Formula, Space group, Case, Method, Remark, Lowest zone-center optical phonon frequency (negative if imaginary) [cm-1]
BaCd2P2, P-3m1, "biaxially strained by +3% in the (11-20) plane, cell otherwise fixed", PET-OMAD-S (machine-learned potential), -, 61.43
hcp Ru, P63/mmc, -0.8% biaxial strain in the (0001) plane, DFT (r2SCAN), -, 197.8
β-KrF2, P4_2/mnm, pressurized to 8 GPa, rVV10, -, -59.43
Ni3Au2Ga, Cmmm, -, PET-OMat-S (machine-learned potential), -, 81.87
Re2Co2Pd2GaAl, P-4m2, -, PET-OMat-S (machine-learned potential), -, 75.14
Ti3MoRu3Co, P4mm, -, DFT (LDA), doubtful, 77.74
Sc5Ag4Al, P4/mmm, -, PET-OMat-S (machine-learned potential), -, 51.95
Pb2HgS3, I4/mmm, -, MACE-MPA-0 (machine-learned potential), -, -73.36
BeHgZn2S4, R3m, -, PET-OMAD-S (machine-learned potential), -, 26.95
PaAsTe, P4/nmm, -, DFT-PBEsol, -, 55.12
PtLi5, C2/m, -, SevenNet-0 (machine-learned potential), -, 106.1
ZrSiTe, -, isolated sheet, CHGNet 0.3.0 (machine-learned potential), -, 41.27